DFT results

compound & symmetry & case & theory & remark & result \\
\hline
junction between GaAs$_{0.25}$Sb$_{0.75}$ and In$_{0.3125}$Al$_{0.6875}$As on In$_{0.28}$Al$_{0.72}$As(001) & - & - & HSE06+SOC & - & electron barrier from the first layer into the second 0.0930 eV; hole barrier from the first layer into the second 1.10 eV; computed first layer's gap 0.695 eV; computed second layer's gap 1.89 eV \\
film of Au(110) (Fm$\bar{3}$m) on MgAl$_2$O$_4$(110) (Fd$\bar{3}$m) & - & - & r2SCAN+rVV10 with HSE06 band edges & this method failed a lab check: a barrier's change between two metals on one substrate & electron barrier 3.99 eV; hole barrier 3.28 eV \\
Ti(10$\bar{1}$1) (P6$_3$/mmc)/AgInS$_2$(103) (I$\bar{4}$2d) interface & - & - & r2SCAN+rVV10 & this method failed a lab check: work of separation & work of separation 3.47 J/m² \\
InSb(110) (F$\bar{4}$3m)/RbLaO$_2$(10$\bar{1}$4) (R$\bar{3}$m) interface & - & - & r2SCAN+rVV10 & - & work of separation 0.479 J/m²; shortest distance across 2.09 Å; interface dipole 1.97 eV \\
I4/mmm Hf3Te2(001) on R-3c Al2O3(11-23) & - & - & r2SCAN+rVV10 with HSE06 band edges & this method failed a lab check: a barrier's change between two metals on one substrate & electron barrier 5.66 eV; hole barrier 2.53 eV \\
amorphous Si0.6Nd0.4O1.1N0.47 on 4H-SiC & - & - & r2SCAN with hybrid band edges & a learned potential made the glass; this method failed a lab check: barrier for electrons; 4f levels left out & electron barrier 1.41 eV \\
F-43m ZnSe(111)A on Pmn21 Ag3PSe4(010) & - & - & r2SCAN+rVV10 & - & work of separation 0.484 J/m²; shortest distance across 2.54 Å; interface dipole -0.401 eV \\
hexagonal HfO$_3$Zr$_2$ & P$\bar{6}$2m & - & r2SCAN & - & volume 12.7 Å³/atom \\
R-3c LaAlO3(01-12) on Pm-3m Sr3BiN(100), fit 3 & - & - & r2SCAN+rVV10 & - & work of separation 2.43 J/m²; shortest distance across 2.09 Å \\
film of GaS(0001) (P6$_3$/mmc) on CrCl$_3$(0001) (R$\bar{3}$) & - & - & r2SCAN+rVV10 with HSE06 band edges & - & valence offset (film less substrate) 2.37 eV; conduction offset (film less substrate) 0.739 eV \\
D019 ZrNi3 & P63/mmc & - & r2SCAN & - & computed band gap 0.00 eV \\
ZnMnO2 & Pmc21 & - & r2SCAN & - & largest atomic moment 3.92 μB; magnetisation 0.00 T; lead of parallel spins over the best other order -129 meV per magnetic atom \\
FeCo(110) (Pm$\bar{3}$m)/LiBr(100) (Fm$\bar{3}$m) interface & - & - & r2SCAN+rVV10 & this method failed a lab check: work of separation & work of separation 0.555 J/m² \\
film of AcH$_2$(111) (Fm$\bar{3}$m) on LiCl(100) (Fm$\bar{3}$m) & - & - & r2SCAN+rVV10 with HSE06 band edges & this method failed a lab check: a barrier's change between two metals on one substrate & electron barrier 2.28 eV; hole barrier 5.62 eV \\
SrSi4N6 & Cm & - & r2SCAN & - & formation energy -1.33 eV/atom \\
Fm-3m BaF2(111) on P-3m1 Er2O2Se(0001) & - & - & r2SCAN+rVV10 with HSE06 band edges & 4f levels left out & valence offset (film less substrate) -5.41 eV; conduction offset (film less substrate) 0.447 eV \\
cubic MnN$_4$Ti$_3$ & Pm$\bar{3}$m & - & the RPA on formation and cohesion (on r2SCAN's orbitals) & from α-Mn and hcp Ti & formation energy by the RPA -1.42 eV per atom \\
CrTi on amorphous ZrO2 & - & - & r2SCAN & a learned potential made the glass & work function of the parted electrode 3.65 eV; unrelaxed work of separation 4.07 J/m² \\
film of ZnSe(111)A (F$\bar{4}$3m) on ZnS(0001)B (P6$_3$mc), lattice match 2 & - & - & r2SCAN+rVV10 with HSE06 band edges & - & valence offset (film less substrate) 0.796 eV; conduction offset (film less substrate) -0.304 eV \\
rhombohedral O$_3$Y$_2$ & R$\bar{3}$c & partner: Ag(111) & r2SCAN & - & work of adhesion to Ag(111) by r2SCAN 0.47 J/m²; wetting ratio with Ag(111) by r2SCAN 0.26; energy of the interface with Ag(111) by r2SCAN 2.02 J/m² \\
tetragonal Mg$_2$PtSc$_2$ & I4/mmm & - & r2SCAN & - & net magnetic moment 0.00 μB/atom \\
Fm-3m TiN(100) on Fd-3m ZnGa2O4(100) & - & - & r2SCAN+rVV10 with HSE06 band edges & this method failed a lab check: a barrier's change between two metals on one substrate & electron barrier 0.251 eV; hole barrier 4.17 eV \\
KYS$_2$(0001) (R$\bar{3}$m)/RbErS$_2$(0001) (R$\bar{3}$m) interface, lattice match 2 & - & - & r2SCAN+rVV10 & - & work of separation 1.34 J/m²; shortest distance across 3.22 Å; interface dipole 0.291 eV \\
HfO$_2$(111) (Fm$\bar{3}$m)/Ba$_2$BiSbO$_6$(0001) (R$\bar{3}$) interface & - & - & r2SCAN+rVV10 & - & work of separation 0.297 J/m²; shortest distance across 2.96 Å; interface dipole 0.0628 eV \\